Simulation summary

When Sc₂TiSiO₇ (Cm) is calculated with HSEsol (remark: doubtful: it includes the strain energy of another functional's geometry), the formation energy referenced to the C2/m phases of Sc₂Si₂O₇ and Sc₂Ti₂O₇ is 10.35 meV atom⁻¹.